Simulation summary

Calculations on Ga1 In1 P2 [P4̄2c] with DD-RSH-CAM with spin-orbit coupling yield a calculated minimum direct energy gap less the fundamental gap with the dielectric-dependent range-separated hybrid DD-RSH-CAM of 0.00 eV.